Computed values

dehydrated amorphous SiO2 surface exposing strained silicon atoms and bearing 1.4 free OH groups per square nanometer, C atom (in C4H10Ga; bonded to 3 H and C; one of 2 alike) of reacted GaEt3 (split into C4H10Ga (on O) and C2H5 (on Si)), surface concentration Γ = 0.69 nm⁻²; PBEsol ΔSCF on r²SCAN+rVV10 geometries (remark: its lab check passed, but had no case like this; one small patch, and a learned potential made the glass; the surface is metastable, as it has a lower form; other products may be lower); C 1s XPS binding energy referred to the vacuum level of the surface before adsorption and calibrated to a single measured peak: 290.24 eV
clean m-HfO2(001), C atom (bonded to 2 O and C, and to O of the surface) of intact adsorbed acetic acid, surface concentration Γ = 0.95 nm⁻²; r²SCAN ΔSCF on r²SCAN+rVV10 geometries (remark: its lab check passed, but had no case like this; the surface is metastable, as it has a lower form; at best metastable, as a reacted form is lower; a bond of the surface opens); C 1s XPS binding energy referred to the vacuum level of the surface before adsorption and calibrated to a single measured peak: 295.17 eV
bare Ru(0001), C atom (bonded to O and 2 C, and to Ru of the surface; C-O 1.42 Å, C-C 1.44 to 1.50 Å, C-surface Ru 2.11 Å) of intact adsorbed hexafluoroacetylacetone (enol), coverage 0.99 per nm²; r²SCAN ΔSCF on r²SCAN+rVV10 geometries (remark: its lab check passed, but had no case like this); binding energy of the C 1s photoemission line (zero at the Fermi level, calibrated using one measured line): 285.85 eV
clean (111) surface of iridium, C atom (in C6H5CoO; bonded to O and Co, and to Ir of the surface) of the adsorbed product of the step CoCp(CO)2 → Co(C5H5)(CO)* + CO*, surface concentration Γ = 0.98 nm⁻²; r²SCAN ΔSCF on r²SCAN+rVV10 geometries (remark: its lab check passed, but had no case like this; the product may have lower forms); binding energy of the C 1s photoemission line (zero at the Fermi level, calibrated using one measured line): 285.65 eV